Computed values

crystal & symmetry & system & method & remark & result \\
\hline
Ta2NbGe6 & C222 & - & revPBE & - & density of states within about 0.4 eV of the Fermi energy 0.336 states/eV per atom \\
delta-Al3Ni2 & P-3m1 & Ga substituting for Al (6-fold site), 1 in 18 & DFT (PBE) & - & density of states within about 0.4 eV of the Fermi energy 0.293 states/eV per atom \\
NbTa3Si4 & Pmm2 & - & DFT (LDA) & - & density of states within about 0.4 eV of the Fermi energy 0.423 states/eV per atom \\
SrNi2As2 & I4/mmm & substitutional P on the As site, +3% biaxial strain in the (001) plane (indexed on the ordered cell), 25% P doping & SCAN & - & density of states within about 0.4 eV of the Fermi energy 0.465 states/eV per atom \\
TaNbC & P3m1 & - & DFT (r2SCAN) & - & density of states within about 0.4 eV of the Fermi energy 0.290 states/eV per atom \\
perovskite-type ScRh3B & - & neutral Sc monovacancy, 40 atoms per supercell & DFT (PBE) & - & density of states within about 0.4 eV of the Fermi energy 0.678 states/eV per atom \\
Sr2RuSnO6 & I4/m & substitutional N on the O site (4-fold site), 16.7% N substitution & TPSS & not the ground state & density of states within about 0.4 eV of the Fermi energy 0.203 states/eV per atom; DOS spin polarization near EF 9.29 %; total magnetization of the cell 2.973 Bohr magnetons; maximum local spin moment 1.711 Bohr magnetons \\
NbWS3Te & P3m1 & neutral W monovacancy, 24 atoms per supercell & DFT (LDA) & - & density of states within about 0.4 eV of the Fermi energy 0.818 states/eV per atom \\